A substitutional Cr impurity at the Mg site in MgO (magnesia) (charge +2, spin 1, about C2h symmetry, nucleus: Mg with 6 O at 2.06 to 2.14 Å, 3.01 Å from the atom with the most spin, mean of 8 alike) was studied in DD-PBE0 on HSE06 geometries, where its CQ(²⁵Mg) equals -1.83 MHz and its integrated spin magnetization in the atom's Voronoi volume equals 0.002 electrons.